{"compound": "the transition state of the gas-phase protolysis BCl(NH2)2 + NH3 → B(NH2)3 + HCl", "system": "singlet path", "method": "ωB97X-D3(BJ)", "imaginary frequency ν‡ (absolute value) [cm^-1]": 235, "overall charge on the first reactant's atoms by Hirshfeld (stockholder) partitioning [e]": -0.38}
{"compound": "bare HfO2(-111) (monoclinic)", "system": "reaction SiH3(NSi2H6) → SiH3* + NSi2H6* (dissociative adsorption), 1.31 nm² surface cell", "method": "HSE06-D3(BJ)//r²SCAN+rVV10", "remark": "r2SCAN+rVV10 missed its lab check on barriers; a higher saddle may lie on the way", "transition-state energy above the adsorbed reactants [eV]": 0.27, "E(TS) − E(separated reactants) [eV]": -1.80, "E_a,rev [eV]": 0.75, "overall barrier E_b (biggest climb from any state to a downstream state in the energy diagram) [eV]": 0.27}
{"compound": "the reaction HCHO* → HCO* + H* on Ru(0001) precovered with 1.9 (EtCp) per nm²", "system": "1.59 nm² cell", "method": "RPBE//rev-vdW-DF2", "activation energy from the adsorbed reactant [eV]": 0.12}
{"compound": "bare tetragonal W2N(001), of the β-Mo2N type", "system": "ordered monolayer of the carboxylic acid C5H10O2 (R-COOH → RCOO* + ½ H2, R = butyl), 5.46 molecules per nm², 1 per cell", "method": "rev-vdW-DF2", "remark": "not checked against measurements", "work function of the bare surface [eV]": 4.23}
{"compound": "H2O adsorbed on Mo(321) precovered with 1.8 acac per nm²", "system": "1.67 nm² cell, acac: acetylacetonate", "method": "r²SCAN+rVV10//rev-vdW-DF2", "remark": "the same calculation in rev-vdW-DF2 missed its lab check on clean surfaces; the layer has a lower arrangement that the search missed; the clean surface's cell may differ in width", "ΔE_ads relative to the clean surface (positive = weaker adsorption) [eV]": 0.02}
{"compound": "pristine anatase TiO2(101)", "system": "surface O atom (bonded to 2 Ti, and to Mo of the adsorbate; 0.1 Å above the adsorbate-free surface's top heavy atom) beside intact adsorbed MoOCl4, areal coverage of 0.86 per square nanometer", "method": "HSE06 ΔSCF on r²SCAN+rVV10 geometries", "remark": "its lab check passed, but had no case like this; partly dissociated, with a bond stretched by over 18%; at best metastable, as a reacted form is lower", "O 1s BE (vs. E_vac of the adsorbate-free surface, one-point calibration to experiment) [eV]": 536.54, "XPS chemical shift of O 1s from the substrate component [eV]": 0.90}
{"compound": "gas-phase dissociative ionization e⁻ + La(NH2)(NEtMe)2 → La(NH2)(NEtMe)⁺ + NEtMe + 2 e⁻", "method": "PBE0-D3(BJ)//ωB97X-D3(BJ)", "remark": "not checked against measurements", "thermodynamic threshold (T = 0 K) [eV]": 7.95}
{"compound": "transport of a substitutional P atom with an accompanying vacancy on the Ni sublattice along the Σ3 (111)[1-10] symmetric tilt grain boundary of CsCl-prototype NiAl", "method": "GGA-PBEsol", "remark": "not checked against measurements", "point-defect segregation energy from bulk NiAl (negative if exothermic) [eV]": -1.42}
{"compound": "amorphous SiO2 with 4.1 OH per nm²", "system": "band of the twist of CH2 bonded to C and N (mixed with the wag of CH2 bonded to C and N; the higher in wavenumber of 2 such; one mode per cell) at the reacting site before the step (O)2Hf(NEtMe)2* + H2O → (O)2Hf(NEtMe)(OH)* + HNEtMe (earlier: Hf(NEtMe)4 binds at O-H and loses NEtMe as HNEtMe, then the grafted group loses NEtMe as HNEtMe to another O-H), 1.5 nm² cell", "method": "GGA-PBEsol", "remark": "not checked against measurements; one small patch, and a learned potential made the glass", "IR intensity per cell from the dynamic dipole normal to the surface [km/mol]": 2.3}
{"compound": "amorphous oxide of In and Ga in the atomic ratio 3:1", "system": "In atom (with a share of the trapped electrons; neighbours O at 2.07, 2.10, 2.11 and 2.54 Å; nearest metal Ga at 2.67 Å; 1.87 Å from the defect) at an O vacancy holding one H (charge -1; as H on metal; the missing O was bonded to 3 In and 1 Ga; nearest metals Ga at 1.7 Å, In at 1.9 Å, In at 2.4 Å, In at 2.5 Å and In at 3.6 Å)", "method": "LAK ΔSCF on r²SCAN geometries", "remark": "not checked against measurements; a learned potential made the glass; it may ionize in a larger cell; metals trap two of the electrons, and in HSE06 such forms are almost never as stable as charge +1; without the cell's charged background, about 0.2 eV higher per unit of positive charge", "ΔE_B(In 3d) with respect to the pristine-film In average [eV]": -0.47}
{"compound": "monoclinic ZrO2", "space_group": "P21/c", "system": "Cl on O's site next to N on O's site, charge -1, spin 1/2, on the O site with 4 Zr at a mean 2.21 Å and the O site with 3 Zr at a mean 2.09 Å, about C1 symmetry, nucleus: Zr with 7 O at 2.06 to 2.30 Å, 5.56 Å from the atom with the most spin", "method": "HSE", "net unpaired spin inside the atomic Voronoi polyhedron [electrons]": 0.005, "s-orbital spin population in the atom's PAW sphere [electrons]": 0.001, "atomic d spin population ρ_d (PAW sphere) [electrons]": 0.003}
{"compound": "diamond cubic Si", "system": "substitutional In atom adjacent to a substitutional Te atom, lowest-energy configuration for each charge state", "method": "HSE", "remark": "a charge isn't stable at this strain", "defect level (+1/0) above E_v with -2% biaxial strain in the (001) plane, in the energetically preferred orientation [eV]": 0.899, "defect level (+1/0) above E_v with +2% biaxial strain in the (001) plane, in the energetically preferred orientation [eV]": 0.858}
{"compound": "amorphous oxide of Ga and Zn in the atomic ratio 1:2", "system": "Zn atom (bonded to 4 O at 1.89 to 2.15 Å), no defects, quench #7", "method": "HSE06 on r²SCAN geometries", "remark": "such values missed their lab check; a learned potential made the glass", "C_Q (e²qQ/h) of ⁶⁷Zn [MHz]": 27.8}
{"compound": "amorphous phase of In-Ga-Zn-O with 4:1:1 cation stoichiometry", "system": "In atom (bonded to 6 O; 2.92 Å from the defect) at two interstitial H from a split H2 (charge 0; as one H on metal and a hydroxyl; the metals nearest to either H are In at 1.8 Å, In at 2.6 Å, In at 2.6 Å, In at 2.6 Å and In at 2.7 Å)", "method": "LAK on r²SCAN geometries", "remark": "such values missed their lab check, which had only other elements; a learned potential made the glass", "¹¹⁵In nuclear quadrupole coupling constant (C_Q) [MHz]": -181}
{"compound": "argutite (GeO2)", "system": "substitutional Cd on the Ge site, μ_tot(q = 0) = 2 μB, μ_tot(q = -1) = 1 μB", "method": "DD-r²SCAN + one-dimensional multiphonon theory with HSE06 coupling", "remark": "other routes probably dominate; such values missed their lab check badly, and real capture can be far faster", "σ_p(T = 300 K) for direct multiphonon capture of a hole at a defect of charge -1 [cm²]": 3.3e-22}
{"compound": "amorphous In-Ga-Zn oxide (In:Ga:Zn = 2:1:3)", "system": "O atom (bonded to 3 In and 1 Zn; 2.67 Å from the defect) at an O vacancy holding two H (charge +2; as one H on metal and a hydroxyl; the missing O was bonded to 3 In and 1 Zn; nearest metals In at 2.1 Å, In at 2.1 Å, Zn at 2.5 Å, In at 2.6 Å and Zn at 3.2 Å)", "method": "LAK on r²SCAN geometries", "remark": "such values missed their lab check; a learned potential made the glass; the sign means little, as η is near 1", "C_Q(¹⁷O) [MHz]": -2.58}
{"compound": "Pt(111) (clean surface)", "system": "C atom (in C6H18N3Si; bonded to 3 H and N; C-N 1.48 Å; one of 5 alike) of reacted SiH(NMe2)3 (split into C6H18N3Si (on Pt) and H (on Pt)), areal coverage of 0.94 per square nanometer", "method": "r²SCAN ΔSCF on r²SCAN+rVV10 geometries", "remark": "not checked against measurements; other products may be lower", "ΔBE(C 1s) vs. C bonded to 3 H and N in SiH(NMe2)3(g) (adsorbate-free surface work function added) [eV]": 0.04, "initial-state part of the C 1s shift (relative to C bonded to 3 H and N in gaseous SiH(NMe2)3, after adding the adsorbate-free surface's work function) [eV]": 2.26, "final-state (screening) part of the C 1s shift (relative to C bonded to 3 H and N in gaseous SiH(NMe2)3, after adding the adsorbate-free surface's work function) [eV]": -2.22}
{"compound": "cubic O3Y2", "system": "substitutional Ca on the Y site adjacent to substitutional N on the O site, charge -1, spin 1/2, on the Y site with 6 O at a mean 2.28 Å, about C1 symmetry, nucleus: N with 3 Y at 2.27 to 2.34 Å and 1 Ca at 2.51 Å, part of the defect and with the most spin", "method": "r²SCAN on HSE06 geometries", "remark": "in a test radical the isotropic part was over 25% off the all-electron value", "¹⁴N Fermi contact hyperfine constant [MHz]": 36.3, "¹⁴N dipolar HFCC A_dip (A∥ = A_iso + 2A_dip) [MHz]": 36.4}
{"compound": "β-N4Si3", "system": "substitutional Al on the Si site, charge q = 0, spin moment 1 μ_B, orientationally averaged", "method": "r²SCAN + T-matrix and Boltzmann transport", "remark": "this method missed its lab check; leaves out scattering by the defect's spin or reorientation; this method makes the pure crystal's conductivity far too high; a defect's relative effect may be much too large; sensitive to a small gap between the defect's levels", "n_defect for a 10% reduction in κ_L at room temperature [cm⁻³]": 1.2e+19, "n_defect for a 50% reduction in κ_L at room temperature [cm⁻³]": 1.8e+20}
{"compound": "the aqueous cleavage of the Si-N bond of SiCl(OH)2-NHSiH3 (a cluster model of nitride with leftover Cl) by two HF", "system": "3 further explicit waters, etchant at 1 mol/L, its parts already together, associative path", "method": "LC-ωPBE-D3(BJ)/SMD//B3LYP-D4", "remark": "this method missed its lab check; the change with temperature is unreliable; ωB97M-V's Si-N barriers are far below those from measured etch rates", "decadic logarithm of the Eyring–Polanyi rate per bond in s⁻¹ at 80 °C with the pre-formed etchant complex at 1 mol dm⁻³": 3.2}
{"compound": "single adsorbed tungsten atom on (110)-oriented copper strained 1.5% in biaxial tension", "method": "transition-state theory on r²SCAN+rVV10", "remark": "not checked against measurements; the adatom is metastable, as it's lower once it enters or rearranges the surface; functionals disagree on its spin; the prefactor is assumed, and may be tenfold off; only a scale, as the barrier is under 3 kT", "exchange frequency per pathway with a surface atom at 250 °C [s⁻¹]": 1.8e+11, "exchange frequency per pathway with a surface atom at 400 °C [s⁻¹]": 3.3e+11}
{"compound": "non-crystalline MgSiO3", "system": "one Kr atom", "method": "r²SCAN+rVV10", "remark": "not checked against measurements; a learned potential made the glass; in some cells a lower path may be missing, or counted from a lower form of the glass, or one of the path's saddles is unconfirmed, so the barrier may be too low", "activation energy for permeation, from the gas phase to the top of the easiest path through the glass (median of 5 cells) [eV]": 4.19, "ZPE-corrected permeation barrier (highest point on the lowest-barrier path through the glass, relative to the free gas, median of 5 cells) [eV]": 4.21, "overall diffusion barrier along the optimal minimum-energy path (MEP) through the glass, referenced to the lowest-energy site (5-cell median) [eV]": 3.77, "ZPE-corrected diffusion barrier (highest point on the lowest-barrier path through the glass, relative to the most stable site, median of 5 cells) [eV]": 3.77}
{"compound": "IrO2", "space_group": "P42/mnm", "system": "dissolved Ge, rich limits set by the pure elements or spontaneous vacancies, ignoring other compounds", "method": "r²SCAN", "remark": "not checked against measurements", "equilibrium activation energy for diffusion by the interstitial mechanism, relative to its most stable site (Ir-rich limit) [eV]": 6.36, "equilibrium activation energy for diffusion by the interstitial mechanism, relative to its most stable site (O-rich limit) [eV]": 9.22}
{"compound": "amorphous phase of In-Ga-Zn-O with 5:1:6 cation stoichiometry", "system": "In atom (bonded to 6 O; 2.90 Å from the defect) at interstitial H (charge +1; as a hydroxyl; nearest metals Ga at 2.6 Å, In at 2.7 Å, In at 2.8 Å, In at 2.9 Å and Zn at 3.3 Å)", "method": "r²SCAN", "remark": "not checked against measurements; a learned potential made the glass; without the cell's charged background, about 0.2 eV higher per unit of positive charge; with the core hole its sign may differ", "In 1s BE shift (initial state only) vs. mean In BE of the defect-free film [eV]": 0.25, "In 1s binding energy shift without final-state effects, relative to the same atom in the absence of the defect [eV]": 0.35}
{"compound": "unmodified tantalum (110)", "system": "ordered monolayer of the thiol C7H8S (R-SH → RS* + ½ H2, R = benzyl)", "method": "BEEF-vdW on rev-vdW-DF2 geometries", "remark": "this kind of calculation missed its lab check; at one density or more, a packing with broken molecules is lower, so the layer may not last; at one density or more, a ring has leant over, and binds through its carbons", "molecular areal density of lowest energy per molecule (candidates 3.72, 4.35 and 5.21) [molecules/nm²]": 3.72}
{"compound": "amorphous phase of In-Ga-Zn-O with 2:3:1 cation stoichiometry", "system": "O atom (bonded to 2 Ga and 1 Zn at 1.82 to 1.94 Å), no defects, quench #3", "method": "HSE06 on r²SCAN geometries", "remark": "such values missed their lab check; a learned potential made the glass; the sign means little, as η is near 1", "C_Q(¹⁷O) [MHz]": -4.59}
{"compound": "reaction Cu(hfac)(vtms)* → Cu(hfac)* + vtms* on Al-terminated θ-CuAl2(001) precovered with 1.6 CH3CH(CH2)CH3 per nm²", "system": "1.83 nm² cell, hfac: hexafluoroacetylacetonate, vtms: vinyltrimethylsilane, SiC5H12", "method": "r²SCAN+rVV10//rev-vdW-DF2", "remark": "the same calculation in rev-vdW-DF2 missed its lab check on clean surfaces' barriers; the layer has a lower arrangement that the search missed; the barrier may be too high, as the path starts above the reactants' lowest state; the saddle has no imaginary mode on a rigid slab; the layer rearranges into a lower form than its reference", "activation energy from the adsorbed reactant [eV]": 0.97, "apparent activation energy relative to the gas-phase reactant [eV]": -2.78}
{"compound": "zircon-type HfO4Si", "system": "substitutional Zn on the Hf site, μ_tot(q = +2) = 2 μB, μ_tot(q = +1) = 1 μB", "method": "HISS", "remark": "the same atoms are lower as another defect; such values missed their lab check", "effective vibrational energy ħΩ of the charge +2 state along the +2/+1 configuration coordinate [meV]": 30, "lattice relaxation energy in charge state +1, starting from the relaxed structure of charge state +2 [eV]": 1.66, "HR factor, q = +1, starting at the q = +2 geometry": 43, "effective vibrational energy ħΩ of the charge +1 state along the +2/+1 configuration coordinate [meV]": 34, "FWHM at 0 K of the luminescence from electron capture by a centre of charge +2 [eV]": 0.63}
{"compound": "gas-phase dissociation Hf(NMe2)3(OAc)⁺ → Hf(NMe2)2(OAc) + NMe2⁺ (rearranged)", "method": "ωB97M-V//ωB97X-D3(BJ)", "remark": "not checked against measurements", "ΔE_diss(0 K) [eV]": 3.15}
{"compound": "amorphous oxide of Ga and Zn in the atomic ratio 2:1", "system": "O atom (neighbours Ga at 1.80 Å (which has 4 O), Zn at 1.88 Å (4 O), Ga at 2.02 Å (5 O)), quenched, defect-free, sample ID 1, 1 eV broadening applied, energy calibrant: measured ZnO peak", "method": "r²SCAN with a full core hole", "remark": "such values missed their lab check; a learned potential made the glass", "oxygen K-edge XAS onset (0.25 Mb cross-section threshold) [eV]": 532.40, "O K-edge XAS centroid (528–548 eV) [eV]": 539.00, "energy of the 1st of 3 peaks in the oxygen K-edge X-ray absorption spectrum [eV]": 534.2, "O K-edge absorption peak energy (2nd of 3 peaks) [eV]": 537.9, "O K-edge XANES peak position (peak 3 of 3) [eV]": 544.3}
{"compound": "In2O3 in the Ia-3 structure with 1.04% substitution of O by Cl (4.8×10²⁰ cm⁻³)", "system": "periodic dopants in the neutral charge state, lattice vectors of the r2SCAN-relaxed undoped host, spin-orbit effects omitted", "method": "TASK on r²SCAN geometries", "remark": "the same calculation in HSE06 missed its lab check", "calculated dopant-induced band-gap change ΔE_g between host-derived band edges [eV]": -0.014}
{"compound": "wurtzite InN", "system": "substitutional Mo on the In site, q = +3, without phonon-carrier scattering, orientational average", "method": "HSE06 (partly with r²SCAN force constants) + T-matrix and Boltzmann transport", "remark": "the same calculation in r2SCAN missed its lab check on dopants that give free carriers; the defect's scattering is probably a little low; the change in the bonds probably reaches beyond the atoms calculated; from a small supercell, whose images affect the defect strongly", "n_defect for a 10% reduction in κ_L at room temperature [cm⁻³]": 3.6e+18, "n_defect for a 50% reduction in κ_L at room temperature [cm⁻³]": 6.2e+19}